First-principles data

LAK on r2SCAN geometries predicts that an In atom (neighbours O at 2.00, 2.06, 2.12 and 2.13 Å; nearest metal In at 3.20 Å; 2.42 Å from the defect) at an O vacancy holding one H (charge 0; as H on metal; the missing O was bonded to 3 In; nearest metals In at 2.2 Å, In at 2.3 Å, In at 2.4 Å, Zn at 3.2 Å and In at 3.7 Å) in reduced-density amorphous InGaZnO4 (ρ = 4.75 g cm⁻³) (remark: not checked against measurements; a learned potential made the glass; it may ionize in a larger cell; the isotropic part lacks core polarization; this form is never the stable one in HSE06) has an isotropic ¹¹⁵In hyperfine coupling of -137 MHz, a principal ¹¹⁵In hyperfine value (smallest in size) of -129 MHz, a principal ¹¹⁵In hyperfine value (middle in size) of -136 MHz and a principal ¹¹⁵In hyperfine value (largest in size) of -146 MHz.
r²SCAN gives an In atom (neighbours O at 2.08, 2.10, 2.12 and 2.38 Å; nearest metal Ga at 3.13 Å; 1.92 Å from the defect) with the most spin in its sphere at an O vacancy with one H 2.3 Å away (charge 0; as H on metal; the missing O was bonded to 4 In; the metals nearest to the vacant site are In at 1.9 Å, In at 2.3 Å, In at 2.6 Å, In at 2.8 Å and In at 3.5 Å) in amorphous 2:1:1 indium-gallium-zinc oxide (remark: not checked against measurements; a learned potential made the glass; this method's Ga and In couplings were 30 to 70% too small in two measured radicals; the isotropic part lacks core polarization; this form is never the stable one in HSE06) an isotropic ¹¹⁵In hyperfine coupling of 3258 MHz, a principal ¹¹⁵In hyperfine value (smallest in size) of 3170 MHz, a principal ¹¹⁵In hyperfine value (middle in size) of 3173 MHz and a principal ¹¹⁵In hyperfine value (largest in size) of 3431 MHz.
HSE06 on r2SCAN geometries predicts that an In atom (neighbours O at 2.05, 2.09, 2.13, 2.18, 2.30 and 2.36 Å; nearest metal Ga at 2.99 Å; 2.71 Å from the defect) at an O vacancy with one H 3.1 Å away (charge 0; as a hydroxyl; the missing O was bonded to 1 In and 2 Ga; the metals nearest to the vacant site are Ga at 1.5 Å, Ga at 1.5 Å, Ga at 3.0 Å, In at 3.0 Å and In at 3.4 Å) in amorphous InGaO_x (In/Ga = 1/5) (remark: not checked against measurements; a learned potential made the glass; this method's Ga and In couplings were 30 to 70% too small in two measured radicals; the isotropic part lacks core polarization; this form is never the stable one in HSE06) has an isotropic ¹¹⁵In hyperfine coupling of 44.2 MHz, a principal ¹¹⁵In hyperfine value (smallest in size) of 42.7 MHz, a principal ¹¹⁵In hyperfine value (middle in size) of 43.1 MHz and a principal ¹¹⁵In hyperfine value (largest in size) of 46.8 MHz.
HSE06 on r2SCAN geometries gives an In atom (neighbours O at 2.06, 2.11, 2.19 and 2.33 Å; nearest metal In at 3.26 Å; 1.96 Å from the defect) with the most spin in its sphere at an O vacancy with one H 3.3 Å away (charge 0; as H on metal; the missing O was bonded to 1 In and 2 Zn; the metals nearest to the vacant site are In at 2.0 Å, In at 2.0 Å, In at 2.6 Å, In at 2.7 Å and In at 3.8 Å) in amorphous InZnO_x (In/Zn = 2/1) (remark: not checked against measurements; a learned potential made the glass; it may ionize in a larger cell; this method's Ga and In couplings were 30 to 70% too small in two measured radicals; the isotropic part lacks core polarization; this form is never the stable one in HSE06) an isotropic ¹¹⁵In hyperfine coupling of 1897 MHz, a principal ¹¹⁵In hyperfine value (smallest in size) of 1830 MHz, a principal ¹¹⁵In hyperfine value (middle in size) of 1833 MHz and a principal ¹¹⁵In hyperfine value (largest in size) of 2029 MHz.